crystal & symmetry & system & functional & remark & result \\
\hline
uncovered (111) face of rhodium & - & N atom (in C6H14NSi; bonded to 2 C and Si) of reacted SiH3(NiPr2) (split into C6H14NSi (on Rh) and 3 × H (on Rh)), coverage = 1.01/nm2 & r2SCAN ΔSCF on r2SCAN+rVV10 geometries & not checked against measurements; other products may be lower & core-level N 1s binding-energy shift (relative to N bonded to 2 C and Si in gaseous SiH3(NiPr2), after adding the adsorbate-free surface's work function) -0.66 eV; initial-state part of the N 1s shift (relative to N bonded to 2 C and Si in gaseous SiH3(NiPr2), after adding the adsorbate-free surface's work function) 1.57 eV; final-state (screening) part of the N 1s shift (relative to N bonded to 2 C and Si in gaseous SiH3(NiPr2), after adding the adsorbate-free surface's work function) -2.23 eV \\
bare Si(100), with buckled dimers (p(2×2)) & - & surface Si atom (bonded to H and 3 Si; 0.5 Å below the adsorbate-free surface's top heavy atom) beside intact adsorbed SiH3(NiPr2), coverage 0.85 per nm² & r2SCAN ΔSCF on r2SCAN+rVV10 geometries & its lab check passed, but had no case like this; at best metastable, as a reacted form is lower & core-level Si 2p3/2 binding energy (from the vacuum level of the adsorbate-free surface, calibrated to one measured line) 104.83 eV; core-level Si 2p3/2 binding-energy shift (relative to the substrate's own line) 0.58 eV; initial-state part of the Si 2p3/2 shift (relative to the substrate's own line) 0.55 eV; final-state (screening) part of the Si 2p3/2 shift (relative to the substrate's own line) 0.03 eV \\
bixbyite In2O3 & Ia-3 & Ge migration by the interstitial mechanism, path: the lowest for long-range travel, charge +2 & GGA-PBEsol & a rival form or path lies close; not checked against measurements & migration volume (positive if pressure raises the barrier) 3.3 Å³; slope of the migration barrier with tensile biaxial strain in the (001) plane (minimum over orientations) -72 meV/%; slope of the migration barrier with tensile biaxial strain in the (001) plane (maximum over orientations) 44 meV/%; slope of the migration barrier with tensile strain under uniaxial stress along [110] (minimum over orientations) -94 meV/%; slope of the migration barrier with tensile strain under uniaxial stress along [110] (maximum over orientations) 46 meV/% \\
amorphous In-Ga-Zn oxide (In:Ga:Zn = 1:3:2) & - & Ga atom (bonded to 5 O; to 4 O without the defect; 2.24 Å from the defect) at an O vacancy holding one H (charge +1; as H on metal; the missing O was bonded to 3 Ga; nearest metals Ga at 1.7 Å, Ga at 2.0 Å, Ga at 2.2 Å, Ga at 3.5 Å and Ga at 3.5 Å) & r²SCAN & not checked against measurements; a learned potential made the glass; without the cell's charged background, about 0.2 eV higher per unit of positive charge; with the core hole its sign may differ & initial-state Ga 1s binding-energy shift (relative to its element's mean in the defect-free film) 0.86 eV; initial-state Ga 1s binding-energy shift (relative to the same atom without the defect) 0.45 eV \\
MgAl2O4 spinel & Fd-3m & interstitial H & DD-RSH-CAM & - & distance from the H atom to its nearest neighbour, O (charge +1) 0.97 Å; distance from the H atom to its nearest neighbour, Mg (charge -1) 1.64 Å \\
glassy Si$_{2}$N$_{2}$O & - & reaction Si-O + H2 → Si-H + H-O of one molecule with one Si-O bond, for one 1.63 Å Si–O bond selected for low transition-state energy, attacked Si coordinated by 3 O and 1 N, leaving O by 2 Si, Si–O–Si angle 120° & r2SCAN+rVV10 & a learned potential made the glass & zero-point correction to the energy of the molecule beside the bond before it reacts (relative to the free gas and the empty glass) 0.08 eV \\
Cl* on Ru(0001) with 6.9 pre-adsorbed Cl* per nm² & - & cell cross-section 1.02 nm^2 & rev-vdW-DF2 & - & net Bader charge on the adsorbate -0.42 e; work function change on adsorption -0.01 eV; highest harmonic wavenumber of the adsorbate 251 cm-1 \\
[Pt(C$_{3}$H$_{4}$N$_{2}$)(H$_{2}$O)$_{3}$]2+ in water & - & square planar, singlet, ligand bound by 1 ring N, protonated at ring N; ligand, in any protonation state: imidazole & B3LYP-D4/C-PCM with 12 explicit outer waters & - & mean bond length from Pt to the ligand's ring N 1.993 Å; mean bond length from Pt to water 2.057 Å; number of hydrogen bonds donated to the outer waters 7; number of hydrogen bonds accepted from the outer waters 1 \\